DFT results

AcRuO3 (space group Pm-3m) was studied in r2SCAN meta-GGA, where its maximum hopping amplitude t_max of the frontier d bands equals 0.329 eV, its on-site energy spread within the frontier d manifold equals 0.00 eV, its W (frontier d-orbital bandwidth) equals 3.21 eV and its electronic dimensionality from the connectivity of the dominant hopping integrals equals 3.

Li2RuNbO6 (space group R-3) was studied in r2SCAN meta-GGA, where its maximum hopping amplitude t_max of the frontier d bands equals 0.327 eV, its on-site energy spread within the frontier d manifold equals 0.13 eV, its W (frontier d-orbital bandwidth) equals 1.90 eV and its electronic dimensionality from the connectivity of the dominant hopping integrals equals 2.

Within r2SCAN meta-GGA, Li1 O3 Tc1 (space group R3c, #161) is found to have a maximum hopping amplitude t_max of the frontier d bands of 0.399 eV, an on-site energy spread within the frontier d manifold of 0.23 eV, a W (frontier d-orbital bandwidth) of 3.11 eV and an electronic dimensionality from the connectivity of the dominant hopping integrals of 3.

K2NbSe3 (space group C2/m) was studied in r2SCAN meta-GGA, where its maximum hopping amplitude t_max of the frontier d bands equals 0.217 eV, its on-site energy spread within the frontier d manifold equals 0.17 eV, its W (frontier d-orbital bandwidth) equals 1.21 eV and its electronic dimensionality from the connectivity of the dominant hopping integrals equals 2.

ordered Sr0.5Ca0.5VO3 (space group Pmc21, #26) was studied in r2SCAN meta-GGA, where its maximum hopping amplitude t_max of the frontier d bands equals 0.281 eV, its on-site energy spread within the frontier d manifold equals 0.02 eV, its W (frontier d-orbital bandwidth) equals 2.31 eV and its electronic dimensionality from the connectivity of the dominant hopping integrals equals 3.

Within r2SCAN meta-GGA, Na2 Nb1 Se3 (space group P-31m, #162) is found to have a maximum hopping amplitude t_max of the frontier d bands of 0.213 eV, an on-site energy spread within the frontier d manifold of 0.04 eV, a W (frontier d-orbital bandwidth) of 1.30 eV and an electronic dimensionality from the connectivity of the dominant hopping integrals of 2.

BaVO3 (space group Pm-3m) was studied in r2SCAN meta-GGA, where its maximum hopping amplitude t_max of the frontier d bands equals 0.247 eV, its on-site energy spread within the frontier d manifold equals 0.00 eV, its W (frontier d-orbital bandwidth) equals 2.33 eV and its electronic dimensionality from the connectivity of the dominant hopping integrals equals 3.

Er1 O6 Ru1 Sr2 (space group P21/c, #14) was studied in r2SCAN meta-GGA, where its maximum hopping amplitude t_max of the frontier d bands equals 0.115 eV, its on-site energy spread within the frontier d manifold equals 0.01 eV, its W (frontier d-orbital bandwidth) equals 1.08 eV and its electronic dimensionality from the connectivity of the dominant hopping integrals equals 3.

Ba3Mo2O7 (space group I4/mmm) was studied in r2SCAN meta-GGA, where its maximum hopping amplitude t_max of the frontier d bands equals 0.422 eV, its on-site energy spread within the frontier d manifold equals 0.19 eV, its W (frontier d-orbital bandwidth) equals 3.36 eV and its electronic dimensionality from the connectivity of the dominant hopping integrals equals 2.